When AlGaB2N4 (Amm2) (+1.6% equibiaxial strain in (001)) is calculated with DFT (r2SCAN), the energy relative to the unstrained cell is 5.950 meV/atom and the mean in-plane stress, positive in tension is 7.442 GPa. When Y3AgO6 (P2/m) is calculated with DFT (r2SCAN), the mean distance from the Y site to its first shell of neighbours is 2.338 Å. When Cd2SeTe (R3m) (uniaxially strained by +2% along [0001]) is calculated with bond-order (force field), the volume is 30.9 Å³ per atom. When Pt2TiYCa (I-4m2) is calculated with DFT (PBEsol), the volume is 22.4 Å³ per atom.